r2SCAN predicts that Ac2BiH3 in C2/m has a r2SCAN gap without the coupling of 1.01 eV. r2SCAN gives cubic NaMgF₃ a r2SCAN gap without the coupling of 7.07 eV. r2SCAN predicts that SrPd2F6 in C2/m has a r2SCAN gap without the coupling of 0.60 eV. r2SCAN predicts that LiUO2(PO4)·4H2O in P4/n has a r2SCAN gap without the coupling of 2.89 eV. r2SCAN predicts that C2H2AgClN2S2 in P212121 has a r2SCAN gap without the coupling of 2.64 eV. r2SCAN predicts that monoclinic K₃NaZn₂Ge₂ in Pm, no. 6 has a r2SCAN gap without the coupling of 0.40 eV. r2SCAN gives trigonal SrAs₂O₆ in P3̄1m, no. 162 a r2SCAN gap without the coupling of 4.40 eV. r2SCAN gives monoclinic Rb₂BaZn₂O₄ in C2/m, no. 12 a r2SCAN gap without the coupling of 2.29 eV. r2SCAN predicts that trigonal PbUZrO₆ in P3̄1c, no. 163 has a r2SCAN gap without the coupling of 1.76 eV. r2SCAN predicts that trigonal SrNbSbO₆ in P3̄1c, no. 163 has a r2SCAN gap without the coupling of 3.35 eV. r2SCAN gives cubic SrCaHfSnO₆ in F4̄3m, no. 216 a r2SCAN gap without the coupling of 4.67 eV. r2SCAN gives hexagonal WMo₂S₆ in P6̄m2, no. 187 a r2SCAN gap without the coupling of 1.06 eV.